AlInGa2N2As2 (Pmm2, #25), Hg substitutional on Ga (Hg_Ga) (site 1 of 4), 25% Hg-doped by PBE+D3 -> near-Fermi-level density of states (DOS, window half-width ≈ 0.4 eV) 0.198 states/eV per atom